| Formula | System | Functional | Remark | Result |
|---|---|---|---|---|
| AlN(0001) slab with three F adatoms per four first-layer Al atoms | surface Al atom (bonded to F and 3 N; 1.7 Å below the adsorbate-free surface's top heavy atom) beside intact adsorbed InMe3, adsorbed at a surface density of 1.00 × 10¹⁴ per cm² | HSE06 ΔSCF on r2SCAN+rVV10 geometries | its lab check passed, but had no case like this; the slab has an unscreened polarization field; partly dissociated, with a bond stretched by over 18%; the slab's own field lowers the top's lines by roughly 0.55 eV against the substrate's; its calibration, in a metal, may not carry over; at best metastable, as a reacted form is lower; a bond of the surface opens | core-level Al 2p3/2 binding energy (from the vacuum level of the adsorbate-free surface, calibrated to one measured line) 79.58 eV |
| clean (111) surface of aluminum | surface Al atom (bonded to 9 Al, and to Cl of the adsorbate; 0.1 Å above the adsorbate-free surface's top heavy atom) beside the adsorbed product of the step BCl3 → BCl2* + Cl*, adsorbed at a surface density of 0.91 × 10¹⁴ per cm² | PBEsol ΔSCF on r2SCAN+rVV10 geometries | its lab check passed, but had no case like this; the product may have lower forms | core-level Al 2p3/2 binding energy (from the Fermi level, calibrated to one measured line) 73.09 eV; core-level Al 2p3/2 binding-energy shift (relative to the substrate's own line) 0.44 eV |
| a-Si₂N₂O with 1.7 NH₂/nm², 3.4 OH/nm² and 3.4 NH/nm² | Al atom (bonded to 2 C and Cl, and to O of the surface) of intact adsorbed AlMe2Cl, adsorbed at a surface density of 0.85 × 10¹⁴ per cm² | r2SCAN ΔSCF on r2SCAN+rVV10 geometries | its lab check passed, but had no case like this; one small patch, and a learned potential made the glass; the surface is metastable, as it has a lower form; its calibration, in a metal, may not carry over | core-level Al 2p3/2 binding energy (from the vacuum level of the adsorbate-free surface, calibrated to one measured line) 78.45 eV |
| low-cristobalite SiO₂ (101) facet terminated by single silanols at 4.9/nm² | Al atom (in AlCl; bonded to Cl, and to 3 O of the surface) of the adsorbed product of the step O-H* + O-AlCl2* → (O)2AlCl* + HCl (earlier: AlCl3 monomer binds at O-H and loses Cl as HCl), adsorbed at a surface density of 0.61 × 10¹⁴ per cm² | HSE06 ΔSCF on r2SCAN+rVV10 geometries | its lab check passed, but had no case like this; its calibration, in a metal, may not carry over; the product may have lower forms | core-level Al 2p3/2 binding energy (from the vacuum level of the adsorbate-free surface, calibrated to one measured line) 80.84 eV |
| bare α-Al2O3(0001) | surface Al atom (bonded to 3 O, and to Br of the adsorbate; 0.2 Å above the adsorbate-free surface's top heavy atom) beside intact adsorbed Br2, coverage 0.73 per nm² | r2SCAN ΔSCF on r2SCAN+rVV10 geometries | its lab check passed, but had no case like this; its calibration, in a metal, may not carry over | core-level Al 2p3/2 binding energy (from the vacuum level of the adsorbate-free surface, calibrated to one measured line) 78.86 eV |
| clean (101̄0)-oriented GaN surface | Al atom (in C2H5Al; bonded to C, and to 2 N and Ga of the surface) of reacted AlEt3 (split into C2H5Al (on Ga and N) and 2 × C2H5 (on Ga)), adsorbed at a surface density of 1.01 × 10¹⁴ per cm² | PBEsol ΔSCF on r2SCAN+rVV10 geometries | its lab check passed, but had no case like this; its calibration, in a metal, may not carry over; other products may be lower | core-level Al 2p3/2 binding energy (from the vacuum level of the adsorbate-free surface, calibrated to one measured line) 79.01 eV |
| fluorine-passivated Si(100)-2×1 surface with a single F on every dimer atom | Al atom (bonded to 3 C, and to F of the surface) of intact adsorbed AlMe3, adsorbed at a surface density of 0.85 × 10¹⁴ per cm² | HSE06 ΔSCF on r2SCAN+rVV10 geometries | its lab check passed, but had no case like this; its calibration, in a metal, may not carry over; at best metastable, as a reacted form is lower | core-level Al 2p3/2 binding energy (from the vacuum level of the adsorbate-free surface, calibrated to one measured line) 78.04 eV |
| hydroxylated monoclinic ZrO₂(001) surface (7.5 bridging OH/nm²) | Al atom (in CH3AlCl; bonded to C and Cl, and to 3 O of the surface) of the adsorbed product of the step O-H* + AlMe2Cl → O-AlMeCl* + CH4, adsorbed at a surface density of 0.93 × 10¹⁴ per cm² | PBEsol ΔSCF on r2SCAN+rVV10 geometries | its lab check passed, but had no case like this; its calibration, in a metal, may not carry over; the product may have lower forms | core-level Al 2p3/2 binding energy (from the vacuum level of the adsorbate-free surface, calibrated to one measured line) 78.27 eV |
| clean (111) surface of rhodium | Al atom (in CH3Al; bonded to C, and to 3 Rh of the surface) of the adsorbed product of the step AlMe2* → AlMe* + Me* (earlier: AlMe3 monomer dissociates at its bond to Me), adsorbed at a surface density of 1.01 × 10¹⁴ per cm² | RPBE ΔSCF on r2SCAN+rVV10 geometries | its lab check passed, but had no case like this; its calibration, in a metal, may not carry over; the product may have lower forms | core-level Al 2p3/2 binding energy (from the Fermi level, calibrated to one measured line) 72.23 eV |
| OH/NH-terminated β-Si₃N₄(0001) with 6.0 OH nm⁻² and 6.0 NH nm⁻² | Al atom (bonded to 3 C, and to O of the surface) of intact adsorbed AlEt3, adsorbed at a surface density of 0.67 × 10¹⁴ per cm² | HSE06 ΔSCF on r2SCAN+rVV10 geometries | its lab check passed, but had no case like this; the surface is metastable, as it has a lower form; its calibration, in a metal, may not carry over | core-level Al 2p3/2 binding energy (from the vacuum level of the adsorbate-free surface, calibrated to one measured line) 77.44 eV |
| clean Ge(100)-p(2×2) with buckled dimers | Al atom (in C4H10Al; bonded to 2 C, and to Ge of the surface) of reacted AlEt3 (split into C4H10Al (on Ge) and C2H5 (on Ge)), adsorbed at a surface density of 0.78 × 10¹⁴ per cm² | PBEsol ΔSCF on r2SCAN+rVV10 geometries | its lab check passed, but had no case like this; its calibration, in a metal, may not carry over; other products may be lower | core-level Al 2p3/2 binding energy (from the vacuum level of the adsorbate-free surface, calibrated to one measured line) 77.71 eV |
| bare Mo(110) | Al atom (in CH3Al; bonded to C, and to 4 Mo of the surface) of reacted AlMeCl2 (split into CH3Al (on Mo) and 2 × Cl (on Mo)), coverage 0.89 per nm² | RPBE ΔSCF on r2SCAN+rVV10 geometries | its lab check passed, but had no case like this; its calibration, in a metal, may not carry over; other products may be lower | core-level Al 2p3/2 binding energy (from the Fermi level, calibrated to one measured line) 72.04 eV |
| clean (111) surface of gold | Al atom (in C2H6Al; bonded to 2 C, and to 2 Au of the surface) of the adsorbed product of the step AlMe3 → AlMe2* + Me*, adsorbed at a surface density of 0.86 × 10¹⁴ per cm² | RPBE ΔSCF on r2SCAN+rVV10 geometries | its lab check passed, but had no case like this; the real surface's full reconstruction is left out; its calibration, in a metal, may not carry over; the product may have lower forms | core-level Al 2p3/2 binding energy (from the Fermi level, calibrated to one measured line) 72.45 eV |